DFT results

| formula | method | remark | reaction energy (each species adsorbed separately) [eV] |
|---|---|---|---|
| the reaction CH2C(C)C(CHC)CHCHCC* → CCHCCHCHCC* + CH2CC* on Ru(10-11) | optB88-vdW//rev-vdW-DF2 | not checked against measurements | -0.45 |